Computed values

Task: estimate the PBEsol + a wind-force scattering model result for the migration of a lattice Cu atom into a neighboring V_Cu site in AlCu3 in Pmmn (2.56 Å hop between equivalent Cu(4e) sites, fractional vector (0, 0.5, 0), a < b) (remark: the same calculation in r2SCAN missed its lab check).
Answer: electron-wind coefficient K, the wind's effective charge times the resistivity (negative if pushed along the electron flow) (current along the jump) -119 μΩ cm

Q: What does r²SCAN + a wind-force scattering model give for the jump of one solute V atom into a neighboring Au vacancy in Au in Fm-3m (2.92 Å jump with fractional vector 0, 0.5, 0.5) (remark: this method missed its lab check; rough, as its electronic state may switch along the path; two electronic states nearly tie, and the other would give another value; the functionals differ widely; not relaxed in its magnetic state)?
A: The electron-wind coefficient K, the wind's effective charge times the resistivity (negative if pushed along the electron flow) (current along the jump) is -132 μΩ cm.

Task: estimate the r²SCAN + a wind-force scattering model result for the jump of one host Al atom into a neighboring Al vacancy in AuAl in P21/m (2.94 Å jump with fractional vector -0.11, -0.5, 0.36, from the 2e Al site whose nearest neighbor is Au at 2.59 Å to an equivalent one, cell with β = 92°) (remark: this method missed its lab check).
Answer: electron-wind coefficient K, the wind's effective charge times the resistivity (negative if pushed along the electron flow) (current along the jump) -66 μΩ cm

Task: estimate the LAK + a wind-force scattering model result for the Ru solute–vacancy exchange jump into a neighboring Mo site of Mo in Im-3m (jump distance 2.73 Å, fractional displacement (0.5, 0.5, 0.5)) (remark: the same calculation in r2SCAN missed its lab check; its sign is often wrong in transition metals).
Answer: electron-wind coefficient K, the wind's effective charge times the resistivity (negative if pushed along the electron flow) (current along the jump) -148 μΩ cm

Task: estimate the PBEsol + a wind-force scattering model result for the Mo solute–vacancy exchange jump into a neighboring Ag site of Ag in Fm-3m (jump distance 2.9 Å, fractional displacement (0, 0.5, 0.5)) (remark: the same calculation in r2SCAN missed its lab check; the functionals differ widely; not relaxed in its magnetic state).
Answer: electron-wind coefficient K, the wind's effective charge times the resistivity (negative if pushed along the electron flow) (current along the jump) -527 μΩ cm

Task: estimate the PBEsol + a wind-force scattering model result for the Pd solute–vacancy exchange jump into a neighboring W site of W in Im-3m (jump distance 2.74 Å, fractional displacement (0.5, 0.5, 0.5)) (remark: the same calculation in r2SCAN missed its lab check; its sign is often wrong in transition metals).
Answer: electron-wind coefficient K, the wind's effective charge times the resistivity (negative if pushed along the electron flow) (current along the jump) -201 μΩ cm

Q: What does LAK + a wind-force scattering model give for the Cu solute–vacancy exchange jump into a neighboring Ir site of Ir in Fm-3m (jump distance 2.72 Å, fractional displacement (0, 0.5, 0.5)) (remark: the same calculation in r2SCAN missed its lab check; the calculated sign isn't robust; its sign is often wrong in transition metals)?
A: The electron-wind coefficient K, the wind's effective charge times the resistivity (negative if pushed along the electron flow) (current along the jump) is 3 μΩ cm.

Q: What does r²SCAN + a wind-force scattering model give for the migration of a lattice Al atom into a neighboring V_Al site in TiAl2 in Cmmm (Al(2b) → Al(2d) hop, 2.8 Å, fractional jump vector (0.5, 0, 0.5), a < b) (remark: this method missed its lab check; the scattering model may not suit this case; its sign is often wrong in transition metals)?
A: The electron-wind coefficient K, the wind's effective charge times the resistivity (negative if pushed along the electron flow) (current along the jump) is -115 μΩ cm, the electron-wind coefficient K, the wind's effective charge times the resistivity (negative if pushed along the electron flow) (current along a) is -175 μΩ cm and the electron-wind coefficient K, the wind's effective charge times the resistivity (negative if pushed along the electron flow) (current along c) is -56 μΩ cm.

Task: estimate the PBEsol + a wind-force scattering model result for the jump of one host Si atom into a neighboring Si vacancy in VSi2 in P6222 (2.65 Å jump with fractional vector 0.33, -0.35, 0) (remark: the same calculation in r2SCAN missed its lab check; the calculated sign isn't robust; its sign is often wrong in transition metals).
Answer: electron-wind coefficient K, the wind's effective charge times the resistivity (negative if pushed along the electron flow) (current along the jump) -29 μΩ cm

Task: estimate the PBEsol + a wind-force scattering model result for the migration of a lattice Si atom into a neighboring V_Si site in WSi2 in I4/mmm (jump distance 2.63 Å, fractional displacement (-0.5, -0.5, -0.17)) (remark: the same calculation in r2SCAN missed its lab check; the scattering model may not suit this case; the calculated sign isn't robust; its sign is often wrong in transition metals).
Answer: electron-wind coefficient K, the wind's effective charge times the resistivity (negative if pushed along the electron flow) (current along the jump) 1 μΩ cm

Task: estimate the r²SCAN + a wind-force scattering model result for the jump of one solute V atom into a neighboring Nb vacancy in Nb in Im-3m (2.86 Å jump with fractional vector 0.5, 0.5, 0.5) (remark: this method missed its lab check; not relaxed in its magnetic state; its sign is often wrong in transition metals).
Answer: electron-wind coefficient K, the wind's effective charge times the resistivity (negative if pushed along the electron flow) (current along the jump) 85 μΩ cm

Q: What does RPBE + a wind-force scattering model give for the Si solute–vacancy exchange jump into a neighboring Cu site of Cu in Fm-3m (jump distance 2.53 Å, fractional displacement (0, 0.5, 0.5)) (remark: the same calculation in r2SCAN missed its lab check)?
A: The electron-wind coefficient K, the wind's effective charge times the resistivity (negative if pushed along the electron flow) (current along the jump) is -346 μΩ cm.

Q: What does LAK + a wind-force scattering model give for the migration of a lattice Nb atom into a neighboring V_Nb site in NbSi2 in P6222 (jump distance 3.25 Å, fractional displacement (0.5, 0, -0.33)) (remark: the same calculation in r2SCAN missed its lab check; its sign is often wrong in transition metals)?
A: The electron-wind coefficient K, the wind's effective charge times the resistivity (negative if pushed along the electron flow) (current along the jump) is -369 μΩ cm.

Q: What does PBEsol + a wind-force scattering model give for the Ir solute–vacancy exchange jump into a neighboring Ru site of Ru in P63/mmc (jump distance 2.7 Å, fractional displacement (1, 1, 0)) (remark: the same calculation in r2SCAN missed its lab check; its sign is often wrong in transition metals)?
A: The electron-wind coefficient K, the wind's effective charge times the resistivity (negative if pushed along the electron flow) (current along the jump) is 53 μΩ cm.

Q: What does LAK + a wind-force scattering model give for the migration of a lattice Al atom into a neighboring V_Al site in AlRe2 in I4/mmm (jump distance 2.98 Å, fractional displacement (-1, 0, 0)) (remark: the same calculation in r2SCAN missed its lab check; the calculated sign isn't robust; its sign is often wrong in transition metals)?
A: The electron-wind coefficient K, the wind's effective charge times the resistivity (negative if pushed along the electron flow) (current along the jump) is 22 μΩ cm.

Q: What does RPBE + a wind-force scattering model give for the jump of one host Si atom into a neighboring Si vacancy in HfSi2 in Cmcm (2.39 Å jump with fractional vector 0, -0.11, -0.5, from the 4c Si site whose nearest neighbor is Si at 2.39 Å to an equivalent one) (remark: the same calculation in r2SCAN missed its lab check; the calculated sign isn't robust; its sign is often wrong in transition metals)?
A: The electron-wind coefficient K, the wind's effective charge times the resistivity (negative if pushed along the electron flow) (current along the jump) is -24 μΩ cm.